At the MS-PBEl level, Pb4 S3 Se3 Sn2 (Cm, no. 8) shows an electron band mass of 0.14 m_0.
According to mBJ, Al1 Ge1 O6 Ta1 (P4₂nm, no. 102) has an electron band mass of 0.93 m_0.
According to PBEsol, Li2ZnBr2I2 (P1) (+2% uniaxial strain along [010]) has an electron band mass of 0.36 m_0.
At the PBEsol level, Ag1 C1 N1 S1 (C2/c, no. 15) (-1.5% uniaxial strain along [100]) (remark: doubtful: it relaxed to a cell whose proportions differ from the given one's by over 8%) shows an electron band mass of 0.52 m_0.
According to SCAN, 6H-SiC (P6₃mc, no. 186) (+0.75% shear strain between [1-100] and [11-20]) (remark: doubtful) has an electron band mass of 0.52 m_0. In the lab, unstrained SiC (6H, P63mc) shows an electron mass of 0.69 m_e.
At the HSE06+D3(BJ) level, C20H8N2S4 (P21) (at 3 GPa) (remark: doubtful) shows an electron band mass of 5.80 m_0.
At the vdW-DF level, Ag1 O6 Sc1 Sr2 (Fm3̄m, no. 225) (remark: doubtful) shows an electron band mass of 0.43 m_0.
According to LDA, Pb3STe2 (Immm) (remark: doubtful) has an electron band mass of 0.13 m_0.
According to PBEsol, Bi1 Cd2 P1 Se6 (Cmc2₁, no. 36) has an electron band mass of 0.70 m_0.
According to WC, Au1 Cl4 Na5 (C2/m, no. 12) (remark: doubtful) has an electron band mass of 0.54 m_0.
According to HSE06+D3, hcp Ar (P63/mmc) has an electron band mass of 0.60 m_0. Experiment gives Ar (solid, Fm-3m) an electron mass of 0.5 m_e (from Wannier series of Xe impurity, impurity exciton spectra).
According to LDA, C4H12CdI2N4S4 (Fdd2) has an electron band mass of 2.61 m_0.
According to AM05, La1 Na2 S1 Sb1 Te3 (Pm, no. 6) (remark: doubtful) has an electron band mass of 0.26 m_0.
At the GLLB-SC level, LiAg2TaSe4 (I-4) (remark: doubtful) shows an electron band mass of 0.71 m_0.
According to AM05, Al3 As1 Ga5 Sb7 (Pmm2, no. 25) (remark: doubtful: the gap is so narrow that the bands may be inverted) has an electron band mass of 0.12 m_0.
According to r2SCAN+D4, C₉H₃BCl₄F₂N₂ (P1̄, no. 2) (at 1.5 GPa) has an electron band mass of 2.44 m_0.
At the LDA level, Al1 Cu2 Ga1 O4 (P3̄m1, no. 164) (+1.6% biaxial strain in the (0001) plane, other dimensions held) shows an electron band mass of 0.54 m_0.
At the PBEsol level, SrCu2O4 (I41/a) (+3.6% shear strain between [110] and [001]) (remark: doubtful: two programs disagree under PBEsol) shows an electron band mass of 7.27 m_0.
At the rVV10 level, C6H9N3S2 (P21) (+1.2% biaxial strain in the (001) plane) shows an electron band mass of 1.95 m_0.
At the r2SCAN level, Hg3 S4 Sn1 (P4̄3m, no. 215) shows an electron band mass of 0.30 m_0.
According to LDA, Br4 I2 Sn3 (P3̄m1, no. 164) (-1% biaxial strain in the (0001) plane) has an electron band mass of 0.48 m_0.
According to PBEsol, FeBiTe (P21/c) (on the lattice of FeSbTe) (remark: doubtful: the gap is so narrow that the bands may be inverted) has an electron band mass of 0.74 m_0.
At the r2SCAN level, Cs3 F6 Rh1 (C2/m, no. 12) (+2% uniaxial strain along [010], other dimensions held) (remark: doubtful) shows an electron band mass of 2.34 m_0.
According to r2SCAN, Cd1 Se7 Zn6 (R3m, no. 160) has an electron band mass of 0.12 m_0.
According to r2SCAN+D3(BJ), Bi2 O4 Sr1 (C2/m, no. 12) (-1% biaxial strain in the (100) plane) has an electron band mass of 0.47 m_0.
At the HSE06 level, Be1 Se1 Te1 Zn1 (I4̄m2, no. 119) shows an electron band mass of 0.20 m_0.
According to r2SCAN, cubic Ba2BiTaO6 (Fm-3m) (at 2.5 GPa) has an electron band mass of 0.81 m_0.
At the HSE06 level, BaYLiSe3 (P21/m) shows an electron band mass of 0.43 m_0.
According to LDA, C₈H₇BrO₂ (P1̄, no. 2) (at 8 GPa) has an electron band mass of 3.08 m_0.
According to r2SCAN+D3(BJ), AlSnTe3 (P-31m) (on the lattice of AlGeTe3) has an electron band mass of 0.37 m_0.
According to PBEsol, O2 Zr1 (Pnma, no. 62) (at 1.5 GPa) has an electron band mass of 0.73 m_0.
At the PBEsol level, Be1 Se7 Te1 Zn7 (P3m1, no. 156) shows an electron band mass of 0.10 m_0.